Simulation summary

* HfNbTaTiC4 (P-1): DFT-PBEsol volume 11.0 Å³ per atom
* tetragonal Ti3MnPd4 (P4/mmm, #123), (001)-plane biaxial strain: -1.6%: DFT-r2SCAN volume 14.7 Å³ per atom
* Pb4S2SeTe (I-42m): MS0 volume 39.4 Å³ per atom
* trigonal niobium hemicarbide (P-3m1, #164), (11-20)-plane biaxial strain: +1%: HSEsol volume 13.9 Å³ per atom
* orthorhombic GaAlS3 (Cmc2_1, #36), (010)-plane biaxial strain: -0.75%: r2SCAN+D3(BJ) volume 19.2 Å³ per atom
* rhombohedral hafnium(IV) selenide (R-3m, #166): rev-vdW-DF2 volume 25.1 Å³ per atom
* cubic Ru2NiAl (Fm-3m, #225), (001)-plane biaxial strain: +1%: PET-OMat-S (machine-learned potential) volume 13.1 Å³ per atom
* triclinic C6H5BrN2 (P-1, #2), at a pressure of 2 GPa: r2SCAN+D4 volume 10.6 Å³ per atom